Relaxed structures from a DFT study of an As vacancy near the interface of pseudomorphic Al0.25Ga0.75As on GaAs(001)

They can include metastable forms and reference structures, such as a clean host or a free molecule. Learned potentials proposed many of the starting structures, and made any amorphous part.

A periodic cell (Al24As191Ga168, charge -1), relaxed in HSE06:
383
Lattice="11.3359 11.3359 0 -11.3359 11.3359 0 0 0 34.0223" pbc="T T T"
As 1.415 1.416 0.693
As -1.417 4.254 0.694
As 4.253 4.254 0.693
As -4.253 7.084 0.695
As 1.415 7.086 0.694
As 7.083 7.084 0.692
As -7.083 9.92 0.695
As -1.415 9.922 0.694
As 4.251 9.922 0.694
As 9.919 9.92 0.693
As -4.25 12.752 0.694
As 1.415 12.752 0.694
As 7.08 12.752 0.693
As -1.415 15.587 0.694
As 4.251 15.587 0.694
As 1.415 18.418 0.694
Ga 0 2.835 2.116
Ga -2.835 5.669 2.119
Ga 2.834 5.67 2.116
Ga -5.668 8.502 2.119
Ga 0 8.504 2.119
Ga 5.668 8.503 2.116
Ga -8.502 11.336 2.116
Ga -2.832 11.337 2.12
Ga 2.833 11.337 2.12
Ga 8.501 11.336 2.115
Ga -5.667 14.171 2.116
Ga 0 14.169 2.12
Ga 5.665 14.17 2.12
Ga -2.834 17.004 2.116
Ga 2.833 17.003 2.119
Ga -0.001 19.837 2.116
As -1.417 1.416 3.535
As -4.253 4.252 3.539
As 1.416 4.253 3.535
As -7.084 7.083 3.539
As -1.417 7.086 3.539
As 4.252 7.085 3.537
As -9.92 9.919 3.535
As -4.251 9.92 3.539
As 1.416 9.921 3.541
As 7.084 9.919 3.537
As -7.085 12.753 3.535
As -1.414 12.752 3.544
As 4.249 12.753 3.544
As -4.252 15.589 3.537
As 1.416 15.587 3.541
As -1.417 18.42 3.537
Ga 0.001 0 4.957
Ga -2.833 2.834 4.957
Ga 2.833 2.835 4.956
Ga -5.668 5.668 4.964
Ga 0 5.668 4.959
Ga 5.668 5.669 4.961
Ga -8.503 8.503 4.958
Ga -2.835 8.503 4.963
Ga 2.836 8.502 4.96
Ga 8.502 8.502 4.96
Ga -5.669 11.337 4.958
Ga 0.003 11.336 4.97
Ga 5.67 11.336 4.962
Ga -2.836 14.171 4.961
Ga 2.831 14.171 4.969
Ga -0.002 17.005 4.961
As 1.417 1.418 6.376
As -1.416 4.25 6.377
As 4.248 4.252 6.377
As -4.251 7.086 6.385
As 1.417 7.085 6.378
As 7.085 7.086 6.382
As -7.087 9.921 6.377
As -1.42 9.919 6.386
As 4.254 9.917 6.381
As -4.256 12.756 6.379
As 1.417 12.754 6.396
As 7.09 12.751 6.379
As -1.421 15.59 6.381
As 4.253 15.587 6.386
As 1.416 18.422 6.378
As -1.415 21.255 6.377
Ga 0.001 2.833 7.801
Ga -2.83 5.665 7.803
Ga 2.832 5.667 7.802
Ga -5.672 8.506 7.803
Ga 0.001 8.499 7.804
Ga 5.671 8.502 7.809
Ga -8.503 11.338 7.801
Ga -2.842 11.338 7.804
Ga 2.848 11.335 7.812
Ga 8.511 11.338 7.803
Ga -5.677 14.169 7.803
Ga -0.015 14.172 7.812
Ga 5.676 14.168 7.804
Ga -2.837 17.005 7.809
Ga 2.832 17.008 7.804
Ga 0.002 19.84 7.802
As -1.409 1.415 9.224
As -4.24 4.243 9.224
As 1.416 4.25 9.22
As -7.09 7.092 9.224
As -1.413 7.079 9.224
As 4.248 7.084 9.223
As -9.918 9.921 9.22
As -4.262 9.928 9.224
As 1.415 9.924 9.218
As 7.098 9.918 9.222
As 4.282 12.742 9.234
As -7.093 12.756 9.224
As -1.448 12.765 9.233
As -4.264 15.589 9.222
As 1.419 15.583 9.219
As -1.414 18.423 9.223
Ga -5.666 5.667 10.629
Ga -2.837 8.504 10.629
Ga 2.835 8.508 10.64
Ga -0.01 11.348 10.629
Ga 2.844 14.16 10.629
Ga -0.001 16.998 10.64
Ga -2.819 2.831 10.657
Ga 2.819 2.83 10.654
Ga 0.003 5.659 10.654
Ga 5.658 5.663 10.652
Ga -8.506 8.512 10.654
Ga -11.322 11.341 10.654
Ga -5.684 11.34 10.657
Ga 5.719 11.34 10.675
Ga -2.886 14.167 10.674
Ga -2.824 19.844 10.653
As -4.251 7.085 12.042
As -1.44 9.946 12.039
As 1.417 12.753 12.045
As 4.273 15.561 12.039
As 1.417 1.418 12.083
As -1.399 4.232 12.082
As 4.227 4.255 12.072
As 1.411 7.1 12.057
As 7.085 7.085 12.054
As -7.103 9.939 12.082
As 4.263 9.926 12.052
As 7.171 12.728 12.118
As -4.337 12.78 12.117
As -1.43 15.581 12.052
As 1.423 18.407 12.058
As -1.394 21.252 12.072
Ga -0.011 8.54 13.45
Ga 0.005 2.815 13.545
Ga -2.83 5.671 13.462
Ga 2.83 5.688 13.488
Ga -5.673 8.499 13.461
Ga 5.688 8.521 13.473
Ga -2.873 11.348 13.468
Ga 2.844 11.345 13.466
Ga -8.508 11.356 13.544
Ga -0.01 14.162 13.466
Ga 5.706 14.16 13.468
Ga -2.855 16.985 13.474
Ga 2.845 16.968 13.45
Ga 0.003 19.819 13.489
Ga 8.647 11.35 13.597
Ga -5.813 14.157 13.597
As -4.193 4.213 14.885
As 1.391 4.304 14.906
As 4.255 7.116 14.882
As -1.458 7.158 14.851
As 1.416 9.938 14.875
As 7.121 9.925 14.895
As -4.309 9.957 14.884
As -1.44 12.756 14.878
As 4.274 12.751 14.878
As -4.288 15.582 14.896
As 1.418 15.569 14.875
As -1.422 18.391 14.882
As 4.291 18.35 14.852
As 1.443 21.203 14.906
As -1.173 1.324 15.105
As -7.33 12.847 15.104
Ga -2.733 2.805 16.293
Ga -5.626 5.626 16.289
Ga 5.643 5.68 16.302
Ga -0.045 5.751 16.25
Ga -2.876 8.545 16.289
Ga 2.833 8.526 16.302
Ga -0.012 11.347 16.289
Ga 5.703 11.348 16.304
Ga -5.769 11.365 16.291
Ga -2.87 14.159 16.305
Ga 2.845 14.16 16.291
Ga 0 16.98 16.301
Ga -2.812 19.826 16.302
Ga 2.878 19.757 16.252
Ga 2.397 2.938 16.719
Ga -10.901 11.232 16.719
As -1.38 4.297 17.682
As 4.215 4.294 17.729
As -4.252 7.086 17.7
As 1.416 7.109 17.706
As 7.083 7.085 17.714
As -7.122 9.877 17.684
As -1.434 9.939 17.705
As 4.268 9.939 17.707
As -4.307 12.752 17.706
As 1.416 12.753 17.706
As 7.14 12.752 17.707
As -1.434 15.569 17.707
As 4.269 15.57 17.705
As 1.416 18.396 17.706
As -1.382 21.211 17.727
Ga 0.44 2.939 18.687
Ga -8.948 11.229 18.688
Ga -2.81 5.68 19.111
Ga -5.692 8.492 19.112
Ga 0 8.526 19.111
Ga 5.708 8.546 19.124
Ga -2.87 11.348 19.108
Ga 2.845 11.347 19.122
Ga 8.604 11.365 19.123
Ga -5.771 14.137 19.123
Ga -0.012 14.16 19.123
Ga 5.704 14.159 19.109
Ga -2.878 16.961 19.124
Ga 2.833 16.981 19.111
Ga 2.877 5.748 19.162
Ga -0.048 19.755 19.16
As -1.169 1.51 20.308
As -7.332 12.65 20.307
As -4.215 4.246 20.521
As 1.439 4.303 20.509
As -1.421 7.115 20.533
As -4.29 9.929 20.522
As 1.416 9.94 20.539
As 7.14 9.959 20.53
As -1.439 12.749 20.537
As 4.274 12.754 20.536
As -4.312 15.549 20.53
As 1.414 15.571 20.539
As 4.257 18.39 20.533
As 1.386 21.203 20.509
As 4.292 7.154 20.563
As -1.459 18.347 20.564
Ga -2.686 2.82 21.816
Al -5.812 11.355 21.817
Al 0.005 0.019 21.869
Al -5.647 5.649 21.939
Al 0.005 5.688 21.923
Ga -2.856 8.522 21.939
Al -0.01 11.346 21.947
Al 5.706 11.348 21.945
Ga -8.507 14.148 21.866
Ga -2.873 14.159 21.945
Ga 2.843 14.162 21.947
Ga 2.831 19.821 21.924
Al 5.663 5.671 21.951
Ga 2.844 8.539 21.963
Al -0.011 16.968 21.962
Ga -2.831 19.835 21.952
As 1.412 1.415 23.328
As 4.234 4.233 23.328
As -1.391 4.258 23.339
As -7.104 9.921 23.337
As 9.939 9.94 23.329
As -4.339 12.725 23.294
As 7.169 12.777 23.293
As -4.254 7.084 23.356
As 1.42 7.098 23.352
As 7.082 7.083 23.369
As -1.428 9.928 23.359
As 4.275 9.948 23.371
As 1.415 12.751 23.366
As -1.438 15.563 23.371
As 4.265 15.584 23.358
As 1.409 18.406 23.353
Ga -2.887 11.339 24.738
Ga 5.719 14.166 24.737
Ga 0.013 2.83 24.759
Ga -2.824 5.663 24.759
Ga 2.83 5.658 24.758
Ga -5.679 8.508 24.759
Ga -0.002 8.509 24.772
Ga 5.67 8.504 24.784
Ga -8.517 11.341 24.758
Ga 2.843 11.347 24.784
Ga 8.517 11.339 24.756
Ga -5.685 14.167 24.755
Ga -0.011 14.159 24.784
Ga -2.837 17.002 24.784
Ga 2.834 16.999 24.773
Ga 0.003 19.848 24.759
As -1.407 1.417 26.191
As -4.241 4.255 26.192
As 1.415 4.252 26.195
As -7.086 7.085 26.192
As -1.413 7.082 26.192
As 4.248 7.076 26.191
As -9.923 9.923 26.195
As -4.268 9.92 26.193
As 1.416 9.926 26.197
As 7.093 9.93 26.191
As -7.092 12.748 26.19
As -1.447 12.739 26.181
As 4.284 12.763 26.181
As -4.266 15.581 26.191
As 1.412 15.585 26.197
As -1.411 18.426 26.191
Al 0 0.002 27.612
Ga -2.826 2.833 27.609
Ga 2.833 2.833 27.61
Al -5.665 5.669 27.604
Al 0.001 5.667 27.611
Al 5.663 5.665 27.61
Ga -8.504 8.504 27.61
Ga -2.838 8.502 27.604
Ga 2.832 8.499 27.608
Ga 8.505 8.506 27.609
Al -5.678 11.338 27.61
Al -0.015 11.336 27.601
Al 5.676 11.338 27.609
Ga -2.843 14.168 27.608
Ga 2.848 14.172 27.601
Al 0.001 17.007 27.61
As 1.415 1.416 29.035
As -1.413 4.254 29.034
As 4.251 4.252 29.034
As -4.254 7.083 29.029
As 1.414 7.083 29.033
As 7.082 7.083 29.026
As -7.086 9.921 29.034
As -1.419 9.919 29.029
As 4.255 9.921 29.025
As 9.922 9.923 29.034
As -4.259 12.749 29.032
As 1.415 12.751 29.014
As 7.087 12.754 29.032
As -1.418 15.589 29.025
As 4.257 15.592 29.029
As 1.415 18.42 29.033
Ga 5.668 8.503 30.449
Ga 2.83 11.336 30.443
Ga 0.003 14.17 30.443
Ga -2.835 17.004 30.449
Ga 0 2.835 30.456
Ga -2.835 5.669 30.453
Ga 2.833 5.668 30.454
Ga -5.668 8.502 30.453
Ga -0.002 8.502 30.452
Ga -8.503 11.336 30.456
Ga -2.837 11.335 30.451
Ga 8.503 11.337 30.455
Ga -5.67 14.17 30.455
Ga 5.669 14.171 30.451
Ga 2.835 17.005 30.452
Ga 0 19.838 30.454
As -1.415 1.416 31.88
As -4.254 4.254 31.878
As 1.414 4.255 31.88
As -7.082 7.082 31.878
As -1.416 7.083 31.878
As 4.253 7.085 31.876
As -9.922 9.921 31.88
As -4.254 9.921 31.878
As 1.414 9.923 31.874
As 7.081 9.922 31.876
As -7.083 12.75 31.881
As -1.413 12.751 31.872
As 4.25 12.75 31.871
As -4.253 15.59 31.876
As 1.414 15.588 31.874
As -1.416 18.417 31.876
Al -0.001 0 33.298
Ga -2.836 2.835 33.297
Ga 2.834 2.835 33.296
Al -5.668 5.668 33.298
Al -0.001 5.67 33.298
Al 5.668 5.669 33.295
Ga -8.502 8.501 33.297
Ga -2.834 8.503 33.297
Ga 2.833 8.504 33.294
Ga 8.501 8.502 33.293
Al -5.667 11.336 33.299
Al 0 11.337 33.295
Al 5.665 11.337 33.294
Ga -2.832 14.17 33.293
Ga 2.833 14.169 33.293
Al 0 17.003 33.295

A periodic cell (Al24As191Ga168, charge -2, net moment 1 μB), relaxed in HSE06:
383
Lattice="11.3359 11.3359 0 -11.3359 11.3359 0 0 0 34.0223" pbc="T T T"
As 1.415 1.415 0.692
As -1.416 4.253 0.694
As 4.252 4.252 0.692
As -4.252 7.083 0.693
As 1.415 7.084 0.695
As 7.083 7.083 0.691
As -7.083 9.92 0.691
As -1.416 9.92 0.693
As 4.251 9.921 0.694
As 9.92 9.92 0.691
As -4.252 12.751 0.69
As 1.415 12.751 0.692
As 7.082 12.752 0.694
As -1.415 15.587 0.689
As 4.252 15.588 0.692
As 1.416 18.419 0.689
Ga 0 2.835 2.115
Ga -2.835 5.669 2.116
Ga 2.834 5.669 2.115
Ga -5.669 8.503 2.114
Ga -0.001 8.504 2.118
Ga 5.668 8.503 2.115
Ga -8.502 11.337 2.113
Ga -2.835 11.337 2.114
Ga 2.832 11.338 2.117
Ga 8.502 11.337 2.115
Ga -5.668 14.17 2.113
Ga -0.001 14.171 2.114
Ga 5.666 14.172 2.117
Ga -2.834 17.004 2.113
Ga 2.834 17.006 2.113
Ga 0 19.838 2.112
As -1.419 1.42 3.534
As -4.256 4.256 3.536
As 1.413 4.255 3.534
As -7.088 7.089 3.532
As -1.421 7.089 3.536
As 4.249 7.088 3.535
As -9.922 9.923 3.532
As -4.256 9.924 3.533
As 1.412 9.925 3.538
As 7.082 9.923 3.534
As -7.087 12.756 3.532
As -1.421 12.756 3.532
As 4.247 12.758 3.538
As -4.254 15.591 3.533
As 1.413 15.593 3.532
As -1.419 18.424 3.532
Ga -0.002 0.004 4.955
Ga -2.837 2.839 4.955
Ga 2.831 2.838 4.955
Ga -5.673 5.676 4.957
Ga -0.004 5.673 4.957
Ga 5.665 5.672 4.957
Ga -8.505 8.507 4.954
Ga -2.841 8.508 4.957
Ga 2.83 8.507 4.956
Ga 8.5 8.506 4.955
Ga -5.672 11.34 4.955
Ga -0.008 11.344 4.96
Ga 5.665 11.341 4.957
Ga -2.838 14.174 4.955
Ga 2.828 14.179 4.958
Ga -0.002 17.01 4.955
As 1.412 1.424 6.373
As -1.423 4.259 6.374
As 4.245 4.257 6.373
As -4.261 7.097 6.376
As 1.411 7.092 6.374
As 7.082 7.091 6.373
As -7.092 9.927 6.373
As -1.429 9.928 6.376
As 4.246 9.927 6.374
As 9.915 9.926 6.372
As -4.258 12.76 6.372
As 1.404 12.769 6.376
As 7.08 12.761 6.374
As -1.422 15.594 6.371
As 4.243 15.6 6.376
As 1.412 18.43 6.372
Ga -0.006 2.842 7.798
Ga -2.843 5.679 7.795
Ga 2.827 5.674 7.797
Ga -5.679 8.515 7.803
Ga -0.01 8.51 7.795
Ga 5.665 8.509 7.796
Ga -8.508 11.344 7.799
Ga -2.848 11.345 7.803
Ga 8.499 11.345 7.797
Ga 2.824 11.35 7.79
Ga -5.676 14.175 7.798
Ga -0.012 14.186 7.808
Ga 5.662 14.182 7.795
Ga -2.836 17.01 7.797
Ga 2.827 17.02 7.803
Ga -0.002 19.849 7.798
As -1.423 1.428 9.214
As -4.261 4.265 9.212
As 1.409 4.26 9.213
As -7.101 7.107 9.224
As -1.429 7.097 9.211
As 4.246 7.092 9.21
As -9.926 9.932 9.216
As -4.271 9.937 9.224
As 1.405 9.936 9.203
As 7.082 9.928 9.211
As -7.095 12.763 9.215
As -1.436 12.766 9.221
As 4.239 12.767 9.205
As -4.257 15.594 9.209
As 1.407 15.609 9.222
As -1.42 18.43 9.21
Ga -0.003 0.016 10.644
Ga -2.84 2.85 10.637
Ga 2.822 2.842 10.644
Ga -5.679 5.684 10.636
Ga -0.013 5.678 10.636
Ga 5.664 5.672 10.634
Ga -2.848 8.515 10.636
Ga 2.824 8.519 10.621
Ga 8.503 8.511 10.637
Ga -0.013 11.347 10.635
Ga 5.659 11.35 10.625
Ga 2.827 14.186 10.636
Ga -8.514 8.529 10.66
Ga -5.693 11.351 10.66
Ga -2.86 14.176 10.653
Ga -0.002 17.034 10.655
As 4.245 4.261 12.047
As 1.407 7.11 12.03
As 7.082 7.093 12.043
As 4.246 9.929 12.036
As 1.413 12.76 12.046
As 7.07 12.766 12.037
As -1.42 15.594 12.045
As 1.407 1.431 12.061
As -1.425 4.262 12.054
As -4.269 7.104 12.051
As -1.434 9.935 12.05
As 9.915 9.93 12.051
As -7.122 9.958 12.092
As -4.293 12.775 12.083
As 4.239 15.605 12.052
As 1.399 18.466 12.086
Ga 2.824 5.691 13.449
Ga -0.006 2.848 13.495
Ga -2.848 5.683 13.47
Ga -5.688 8.523 13.477
Ga -0.013 8.511 13.466
Ga 5.663 8.514 13.464
Ga -2.86 11.346 13.479
Ga 2.833 11.34 13.469
Ga -8.54 11.378 13.55
Ga 8.494 11.352 13.461
Ga -5.735 14.175 13.533
Ga -0.004 14.176 13.47
Ga 5.664 14.185 13.469
Ga -2.835 17.01 13.465
Ga 2.827 17.03 13.479
Ga 0.001 19.911 13.537
As -4.259 4.263 14.881
As 1.425 4.293 14.858
As -7.105 7.118 14.902
As -1.43 7.101 14.877
As 4.252 7.094 14.869
As -4.284 9.943 14.902
As 1.419 9.918 14.878
As 7.083 9.924 14.872
As -1.422 12.758 14.881
As 4.255 12.754 14.879
As 9.898 12.751 14.874
As -4.253 15.597 14.88
As 1.415 15.593 14.882
As -1.422 18.428 14.882
As -9.992 10.039 15.008
As -7.199 12.834 15.001
Ga -2.793 2.877 16.301
Ga -0.045 5.633 16.292
Ga -5.667 5.686 16.297
Ga 5.683 5.693 16.296
Ga -2.853 8.504 16.297
Ga 2.826 8.486 16.308
Ga 8.488 8.497 16.3
Ga -8.531 8.557 16.31
Ga -0.002 11.332 16.295
Ga 5.687 11.348 16.31
Ga -5.725 11.369 16.308
Ga -2.842 14.174 16.302
Ga 2.839 14.173 16.297
Ga -0.002 17.014 16.302
Ga -0.08 0.155 16.547
Ga 2.689 2.94 16.519
As -1.192 4.035 17.727
As 4.297 4.322 17.728
As -4.205 7.038 17.724
As 1.427 7.045 17.699
As 7.085 7.092 17.716
As -1.411 9.909 17.708
As 4.256 9.916 17.702
As 9.857 9.883 17.737
As -7.139 9.974 17.749
As 1.421 12.749 17.708
As 7.128 12.741 17.706
As -4.257 12.755 17.713
As -1.418 15.59 17.713
As 4.263 15.582 17.709
As 1.415 18.427 17.715
Ga 0.897 1.992 18.018
Ga -2.694 5.526 19.054
Ga -5.664 8.497 19.104
Ga 0.019 8.467 19.102
Ga 5.664 8.501 19.136
Ga -2.831 11.331 19.114
Ga 2.843 11.327 19.125
Ga -8.625 11.448 19.138
Ga -5.674 14.184 19.123
Ga 0.003 14.167 19.122
Ga 5.705 14.153 19.106
Ga -2.837 17.007 19.133
Ga 2.839 17 19.114
Ga -0.016 19.841 19.128
Ga 2.811 5.621 19.192
Ga 8.545 11.353 19.204
As -1.216 1.477 20.339
As 1.35 4.025 20.314
As -4.189 4.212 20.517
As -1.372 7.019 20.512
As -7.064 7.067 20.533
As 4.252 7.082 20.549
As -4.235 9.898 20.532
As 1.421 9.903 20.534
As -1.411 12.744 20.541
As 4.269 12.745 20.534
As -7.079 12.766 20.55
As 1.422 15.584 20.541
As 7.074 9.914 20.553
As -4.248 15.587 20.552
As -1.416 18.412 20.556
As 1.396 21.248 20.558
Ga -2.705 2.733 21.835
Al 0.092 5.524 21.819
Ga 2.802 2.888 21.898
Al -5.621 5.635 21.913
Ga -2.801 8.449 21.912
Ga -8.492 8.492 21.935
Al -5.662 11.322 21.93
Al 0.01 11.32 21.943
Al 11.274 11.363 21.903
Ga 2.848 14.159 21.944
Al 5.665 5.668 21.961
Ga 2.839 8.486 21.959
Ga 8.498 8.503 21.962
Al 5.674 11.326 21.963
Ga -2.83 14.164 21.954
Al 0.003 16.996 21.956
As -1.38 4.217 23.31
As 1.413 7.017 23.314
As -4.232 7.059 23.349
As -1.405 9.89 23.348
As -9.912 12.736 23.329
As 7.132 12.746 23.328
As 4.28 15.578 23.349
As -7.074 9.91 23.358
As 4.252 9.913 23.378
As -4.246 12.733 23.363
As 1.424 12.74 23.364
As -7.08 15.574 23.365
As -1.407 15.578 23.377
As -4.248 18.41 23.379
As 1.428 18.408 23.368
As -1.405 21.25 23.37
Ga 0.019 2.812 24.749
Ga -2.795 5.628 24.735
Ga 0.016 8.452 24.742
Ga 5.707 14.15 24.75
Ga 2.841 5.656 24.77
Ga -5.652 8.484 24.76
Ga 5.671 8.495 24.79
Ga -8.507 11.337 24.756
Ga -2.821 11.312 24.767
Ga 2.839 11.325 24.788
Ga 8.507 11.324 24.774
Ga -5.666 14.158 24.774
Ga 0.011 14.157 24.783
Ga -2.829 16.995 24.79
Ga 2.855 16.989 24.77
Ga 0.006 19.832 24.777
As -1.402 1.405 26.195
As -4.231 4.241 26.185
As 1.42 4.237 26.195
As -7.067 7.072 26.197
As -1.405 7.057 26.186
As 4.255 7.071 26.207
As -9.91 9.914 26.199
As -4.244 9.904 26.197
As 1.413 9.892 26.188
As 7.089 9.915 26.21
As -7.079 12.735 26.198
As -1.407 12.732 26.2
As 4.274 12.746 26.192
As -4.249 15.574 26.207
As 1.43 15.579 26.202
As -1.404 18.409 26.209
Ga -2.82 2.822 27.605
Al -5.649 5.653 27.603
Al 0.01 5.652 27.608
Ga -8.492 8.493 27.606
Ga -2.821 8.481 27.6
Ga 2.838 8.492 27.614
Al -11.329 11.328 27.61
Al -5.661 11.324 27.608
Al 0.008 11.313 27.608
Al 5.674 11.329 27.618
Ga -8.496 14.161 27.607
Ga -2.827 14.155 27.612
Ga 2.852 14.159 27.609
Al -5.664 16.993 27.617
Al 0.012 16.993 27.616
Ga -2.827 19.831 27.616
As -1.409 4.244 29.034
As -4.244 7.072 29.031
As 1.418 7.073 29.035
As -7.076 9.912 29.034
As -1.411 9.906 29.032
As 4.255 9.914 29.036
As -9.915 12.743 29.035
As -4.249 12.739 29.034
As 1.424 12.737 29.026
As 7.091 12.747 29.035
As -7.08 15.579 29.037
As -1.407 15.578 29.034
As 4.266 15.583 29.031
As -4.248 18.411 29.037
As 1.425 18.412 29.034
As -1.408 21.251 29.037
Ga -5.66 8.493 30.449
Ga 0.009 14.158 30.448
Ga 0.005 2.827 30.453
Ga -2.827 5.659 30.453
Ga 2.838 5.661 30.454
Ga 0.004 8.492 30.454
Ga 5.671 8.496 30.453
Ga -8.497 11.329 30.451
Ga -2.829 11.325 30.45
Ga 2.838 11.329 30.454
Ga 8.507 11.331 30.454
Ga -5.663 14.162 30.452
Ga 5.676 14.164 30.453
Ga -2.828 16.996 30.452
Ga 2.844 16.997 30.45
Ga 0.007 19.832 30.452
As -1.412 1.411 31.88
As -4.249 4.25 31.88
As 1.416 4.249 31.88
As -7.077 7.078 31.878
As -1.412 7.077 31.88
As 4.255 7.079 31.88
As -9.917 9.917 31.878
As -4.25 9.915 31.878
As 1.416 9.916 31.879
As 7.085 9.918 31.879
As -7.08 12.745 31.878
As -1.41 12.743 31.875
As 4.256 12.747 31.878
As -4.25 15.584 31.877
As 1.42 15.583 31.874
As -1.411 18.414 31.877
Ga -2.831 2.831 33.295
Al -5.665 5.665 33.296
Al 0.002 5.665 33.298
Ga -8.498 8.499 33.292
Ga -2.831 8.498 33.294
Ga 2.836 8.499 33.295
Al -11.333 11.333 33.295
Al -5.665 11.332 33.294
Al 0.002 11.332 33.296
Al 5.67 11.333 33.297
Ga -8.499 14.167 33.293
Ga -2.83 14.165 33.291
Ga 2.837 14.167 33.293
Al -5.665 17.001 33.295
Al 0.004 16.999 33.292
Ga -2.831 19.835 33.292
